Calculated properties

- CH3CH(CH3)NH2* on NiSi(010) (Ni/Si termination, cell with b < a < c): rev-vdW-DF2 (remark: this method missed its lab check) adsorption energy E_ads (negative = bound) -1.54 eV, formation energy w.r.t. CH4(g) + NH3(g) + H2(g) 0.54 eV
- fragmentation Ta(NH3)I3(a) → TaI3(a) + NH3(a) on (10-11)-oriented ε-TaN with nitrogen termination: RPBE//rev-vdW-DF2 (remark: this method puts whole depositions too far uphill) reaction energy with each species adsorbed separately -0.72 eV
- alpha-quartz SiO2, Bi-on-Si substitution, in the growth that favours it most, with chemical potentials relative to the elements of -1.9 eV for Bi and -6.86 eV for Si: r2SCAN with HSE06 band edges (remark: not converged with the cell's size; an unsure finite-size correction; not checked against measurements) E_f(q = -3, E_F = E_VBM) 21.91 eV
- zinc-blende GaAs [F-43m], Li on Ga's site, charge -2: DFT-r2SCAN off-centre shift of lithium relative to the lattice site 0.00 Å
- the reaction SiFCH3* → CH3* + SiF* on Mo(110): rev-vdW-DF2 carbon-silicon distance in the activated complex (bond being broken) 2.18 Å, ν_imag of the transition state (magnitude, slab frozen) 230 cm-1, Q_ads^TS (Bader, net) -0.48 e, E_ZPE(TS) − E_ZPE(IS) -0.04 eV
- Mo(CO)6 adsorbed on the clean TiN(100) surface, coverage 0.86 per nm², intact: vdW-DF2 shortest interfacial C-Ti bond, adsorbate C to substrate Ti 2.21 Å
- a-In-Zn-O (In:Zn = 5:1) containing an H_i defect, mean over samples: DFT-r2SCAN (remark: a learned potential made the glass; not checked against measurements; the RPA puts such levels lower in energy; some of its traps are shallow in r2SCAN, and may ionise in a larger cell) depth of the thermodynamic transition level ε(+1/-1) below the CBM, using the most stable site for each charge -1.02 eV
- interstitial oxygen at the asymmetric Σ27 grain boundary (1 -4 1)/(-11 -4 5) in body-centred cubic tungsten (35.4° misorientation), site ranked 3 of 88 from the most stable by a learned potential, 0.78 solute atoms per nm²: r2SCAN + Landauer transport (remark: this method missed its lab check on pure metals' clean boundaries) impurity-induced excess boundary resistance (resistance × area) 0.089 fΩ m², area-normalized resistance 1.54 fΩ m², average electron reflection coefficient, incident from the (1 -4 1) grain 57.4 %, average electron reflection coefficient, incident from the (-11 -4 5) grain 56.4 %, Landauer G/A 0.3691 ×10¹⁵ S/m²
- Ge, interstitial Ag, with the pure elements as reservoirs: DFT-HSE06 (remark: an unsure finite-size correction; a lower state may be missing; not checked against measurements) ΔH_f (E_F = E_VBM + E_g/2) 2.31 eV, preferred defect charge q with the electron chemical potential at mid-gap 1 e, E_f(q = +1, E_F = E_VBM) 1.94 eV
- MgO, As-on-Mg substitution: DFT-HSE06 (remark: a charge may not be stable; the host's gap may be too narrow) (0/−) level relative to the valence band maximum 5.68 eV, (0/−) level's depth below the conduction band minimum 0.86 eV, (−/2−) level relative to the valence band maximum 5.81 eV, (−/2−) level's depth below the conduction band minimum 0.72 eV, (2−/3−) level relative to the valence band maximum 6.03 eV, (2−/3−) level's depth below the conduction band minimum 0.51 eV
- Si–Si bond rupture in aqueous medium with H3PO4 as the etching species (silicon represented by the cluster Si(OH)3–SiH3), 3 further explicit waters, etchant at 1 mol/L, associative path: LC-ωPBE-D3(BJ)/SMD//B3LYP-D4 (remark: this method missed its lab check) Gibbs free energy of association of the separated reactants into the reactant complex at 25 °C 20.8 kJ/mol, Gibbs energy of the addition intermediate at 25 °C measured from the isolated reactants 56.4 kJ/mol, Gibbs free energy of TS2 (Si–Si cleavage with 3 H transfers) relative to the separated reactants at 25 °C 113.7 kJ/mol, ΔG of the product complex vs. separated reactants (25 °C) -88.0 kJ/mol
- Mo(NMe2)4 adsorbed on Ru(0001), with a quarter layer of O in hcp hollows (2×2), coverage 0.99 per nm², intact: r2SCAN+rVV10 (remark: partly dissociated, with a bond stretched by over 18%) net charge of the adsorbed species by Bader partitioning 0.41 e, change in surface work function due to the adsorbate -1.99 eV
- gas-phase reaction TiCp2H2 → TiCp2H + H: ωB97M-V//PBE0-D3(BJ) (remark: not checked against measurements) bond dissociation energy at 298 K (as an enthalpy) 213.9 kJ/mol, Δ_rG (298 K, 1 bar) 179 kJ/mol, Δ_rG (500 K, 1 bar) 155 kJ/mol, Δ_rG (700 K, 1 bar) 131 kJ/mol
- TiAl3 [I4/mmm], Co migration by the vacancy mechanism, on Al's site, paired with a vacancy of Al: PBEsol on r2SCAN geometries (remark: not checked against measurements; activation energies built on it missed their lab check) migration energy in the (001) plane 1.23 eV, upper bound on the barrier to 3D long-range migration, E_m 1.79 eV, highest transition-state energy among the impurity hops, referenced to the ground-state impurity–vacancy complex 1.23 eV
- an isolated pair of neutral Mo and Te atoms, lowest electronic state found, relative to the separate atoms: scalar-relativistic CCSD(T) (remark: not checked against measurements) interatomic potential at 0.35 Å 8502.7 eV, interatomic potential at 0.4 Å 5842.3 eV, interatomic potential at 0.45 Å 4201.9 eV, interatomic potential at 0.5 Å 3125.6 eV, interatomic potential at 0.6 Å 1800.2 eV, interatomic potential at 0.7 Å 1041.3 eV
- a-GaZnO (Ga:Zn = 1:2), Zn atom (bonded to 4 O; 3.53 Å from the defect) at an O vacancy holding one H (charge +1; as H on metal; the missing O was bonded to 4 Zn; nearest metals Zn at 1.8 Å, Zn at 2.0 Å, Zn at 2.5 Å, Zn at 3.0 Å and Ga at 3.0 Å): DFT-r2SCAN (remark: not checked against measurements; a learned potential made the glass; without the cell's charged background, about 0.2 eV higher per unit of positive charge; with the core hole its sign may differ) initial-state Zn 1s binding energy relative to the average for zinc in the defect-free film 0.09 eV, initial-state Zn 1s core-level shift (CLS) from the same atom's binding energy in the pristine structure -0.05 eV
- low-density amorphous structure of InGaZnO4 at 5.24 grams per cubic centimetre, O atom (bonded to 1 In, 1 Ga and 1 Zn; 3.12 Å from the defect) at interstitial H (charge -1; as H on metal; nearest metals Ga at 1.6 Å, Ga at 2.5 Å, In at 2.7 Å, Ga at 3.2 Å and Ga at 3.8 Å): DFT-r2SCAN (remark: such values missed their lab check; a learned potential made the glass; usually not the lowest form at this charge) NQCC C_Q for ¹⁷O 4.46 MHz, EFG tensor asymmetry 0.17
- Si [Fd-3m, No. 227], glide on (111) with slip vector 1/2[1-10], in the glide set: PBEsol on r2SCAN geometries (remark: not checked against measurements) γ_us (normal and lateral relaxation) 1747 mJ/m²
- non-crystalline In–Ga–Zn oxide with [In]:[Ga]:[Zn] = 5:1:3, In atom (bonded to 6 O; 3.31 Å from the defect) at an O vacancy (charge +2; the missing O was bonded to 2 In, 1 Ga and 1 Zn; nearest metals In at 2.3 Å, In at 2.3 Å, Zn at 2.5 Å, Ga at 2.9 Å and In at 3.3 Å): DFT-r2SCAN (remark: not checked against measurements; a learned potential made the glass; the structure isn't a minimum in HSE06; includes a lasting rearrangement of the glass; without the cell's charged background, about 0.2 eV higher per unit of positive charge; with the core hole its sign may differ) initial-state In 1s binding energy relative to the average for indium in the defect-free film 0.06 eV, initial-state In 1s core-level shift (CLS) from the same atom's binding energy in the pristine structure 0.21 eV
- tetragonal (P42/nmc) ZrO2 with Al on 6.25% of the cation sites and Ta on 6.25% of the cation sites, clamped to the polar phase's (001) plane at 0% biaxial strain, in its own lowest orientation, one quasi-random Zr28Al2Ta2O64 cell: DFT-PBEsol (remark: not checked against measurements; the tetragonal cell is distorted, and is tetragonal only on average) one third of the trace of the optical dielectric tensor 5.43
- N vacancy with added F near the interface of Al2O3 on GaN(0001), 1.5 Å into the GaN from interface 1, the Ga face, (0001), of GaN against Al2O3: DFT-HSE06 (remark: one site in one model; the defect moves or rebonds away from this site; includes a wider rearrangement of the stack; not checked against measurements) binding energy (positive if bound) relative to interstitial F 5.1 Å into the GaN (Fermi level at the VBM of GaN) 2.17 eV, binding energy (positive if bound) relative to interstitial F 5.1 Å into the GaN (Fermi level at mid-gap of GaN) 3.54 eV, binding energy (positive if bound) relative to interstitial F 5.1 Å into the GaN (Fermi level at the CBM of GaN) 2.34 eV
- reaction N2* → 2 N* on Si-terminated CoSi2(111): harmonic transition-state theory on optB88-vdW//rev-vdW-DF2 (remark: the same calculation in rev-vdW-DF2 missed its lab check on barriers; the surface itself rearranges; a much lower path may exist) log10(k_f/s⁻¹) at 200 °C -13.2, log10(k_f/s⁻¹) at 300 °C -9.3, log10(k_f/s⁻¹) at 400 °C -6.6, log10 of the backward rate constant in site⁻¹ s⁻¹ at 300 °C and unit coverages 2.3, log10 of the reactive sticking coefficient at 300 °C -21.4
- NbRuB [Pmma, No. 51], r2SCAN structure, axes b < c < a: DFT-HSE06 (ρ₀λ)_a, constant mean free path 27.9 ×10⁻¹⁶ Ω m², ρ₀λ product along b (constant mean free path approximation) 7.73 ×10⁻¹⁶ Ω m², product of bulk resistivity and electron mean free path for current along c, with constant mean free path 42.3 ×10⁻¹⁶ Ω m², ρ_0λ from the directionally averaged conductivity in the constant-mean-free-path approximation 15.9 ×10⁻¹⁶ Ω m²
- C-substituted Hf0.5Zr0.5O2 (monoclinic, P21/c) with a C cation fraction of 3.12%, stress-free, one quasi-random Zr16Hf15CO64 cell: DFT (LDA) (remark: not checked against measurements) energy relative to the polar orthorhombic Pca2_1 phase -45.2 meV per formula unit
- gas-phase electron-impact dissociative ionization ScCl3(PH3) + e⁻ → PH3⁺ + ScCl3 + 2e⁻: PBE0-D3(BJ)//ωB97X-D3(BJ) (remark: not checked against measurements) 0 K thermochemical threshold energy 10.66 eV
- aqueous-phase H2O2 oxidation of the SiH2(OH)-SiH3 cluster model of Si at its Si-Si bond, 3 further explicit waters, etchant at 1 mol/L, multistep oxidation: ωB97M-V/SMD//B3LYP-D4 (remark: this method missed its lab check) Gibbs free energy of association of the separated reactants into the reactant complex at 25 °C 23.0 kJ/mol, Gibbs activation energy ΔG‡ of TS1 measured from the separate reactants (2 H transfers with formation of the Si-O bond, 25 °C) 76.6 kJ/mol, relative free energy ΔG of the adduct IM1 at 25 °C (separated reactants taken as zero) 73.8 kJ/mol, G_rel of the 2nd TS (2 H transfers, T = 25 °C, zero at isolated reactants) 75.7 kJ/mol, relative free energy at 25 °C of the adduct formed as the second intermediate, with the sum of the isolated reactants set to zero 35.8 kJ/mol, Gibbs energy of the third transition state relative to the separated reactants (Si-O forms, Si-Si breaks, O-O breaks and H transfer, 25 °C) 90.0 kJ/mol
- freestanding 6-cation-layer (001) slab cleaved from bulk C2/m β-Ga2O3, indexed on a 12.2 × 3.0 × 5.8 Å cell, 2×1 cell, with 4 H2O taken up on each face per 37 Å² cell: r2SCAN+rVV10 (remark: not checked against measurements) distance between cation planes 1 and 2, counting inward from the surface (average of top and bottom faces) 2.719 Å, distance between cation planes 2 and 3, counting inward from the surface (average of top and bottom faces) 2.931 Å, distance between cation planes 3 and 4, counting inward from the surface (average of top and bottom faces) 2.711 Å
- RuAl [Pm-3m, No. 221], freestanding (100) thin film (t = 0.75 nm), 5 atomic layers, both faces Al-terminated, with 5.6 Cl atoms/nm² adsorbed in an ordered layer on the top face, 300 K, current along [010]: RPBE on rescaled r2SCAN geometries (remark: not checked against measurements) ballistic conductance per unit width for a Fermi level shift of -0.2 eV 8.46 G₀/nm, ballistic conductance per unit width for a Fermi level shift of -0.1 eV 7.30 G₀/nm, ballistic conductance per unit width for a Fermi level shift of +0.1 eV 4.73 G₀/nm, ballistic conductance per unit width for a Fermi level shift of +0.2 eV 5.09 G₀/nm
- gas-phase reaction SiMe(OH)3 → SiMe(OH)2 + OH: CCSD(T)//PBE0-D3(BJ) (remark: not checked against measurements) bond dissociation energy at 298 K (as an enthalpy) 569.5 kJ/mol
- transition state of the gas-phase ligand exchange Cu(Me-amd) + Si2H6 → CuH + CH3NC(CH3)N(CH3)SiH2SiH3, singlet path; Me-amd: N,N'-dimethylacetamidinate: ωB97X-D3(BJ) incipient Si–N bond distance 1.98 Å, Mayer bond order between the bond-forming Si and N atoms 0.68
- 6.25 cat.% Al + 6.25 cat.% Ga co-doped tetragonal Hf0.5Zr0.5O2 (P42/nmc) with compensating O vacancies on 3.12% of O sites, stress-free, one quasi-random Hf14Zr14Al2Ga2O62 cell: DFT-PBEsol (remark: the same calculation in r2SCAN+rVV10 missed its lab check; the polar phase is strongly distorted; the tetragonal cell is distorted, and is tetragonal only on average) energy relative to the polar orthorhombic Pca2_1 phase -29.6 meV per formula unit
- hydroxylated rutile SnO2(110), with 4.7 terminal OH and 4.7 bridging OH per nm², reaction O-H* + SiMe3(NMe2) → O-SiMe3* + HNMe2 (SiMe3(NMe2) = (dimethylamino)trimethylsilane), 1.29 nm² cell: optB88-vdW//r2SCAN+rVV10 (remark: r2SCAN+rVV10 missed its lab check on barriers; a lower path may exist; a lower, reacted state exists; sensitive to the slab's thickness) surface reaction barrier starting from the adsorbed state 0.72 eV